First-principles data

When tetragonal intermetallic YAg$_2$ (I4/mmm, #139) is calculated with r2SCAN meta-GGA, the mean atomic volume is 21 Å³ per atom.